formula, symmetry, functional, remark, "energy of mixing ΔE_mix (reference states: Ti₃Cu₂In₃ and Ti₃Cu₂Pb₃, both in space group P-62m) [meV atom⁻¹]"
Ti₆Cu₄In₃Pb₃, Amm2, HISS, doubtful: the cell and its end members may not have kept one structure, 4.591